Computed values

Compound  Symmetry  Theory  Volume [Å³ per atom]
B2CdO6Pb  R-3, rhombohedral  hybrid DFT (HSE06)  11.3
C3MoNbV2  R3m, rhombohedral  DFT (r2SCAN)  10.8
Ca4HgO5  I4/m, tetragonal  hybrid DFT (HSE06)  13.9
Al2As2GaSb  P1, triclinic  TPSS  25.2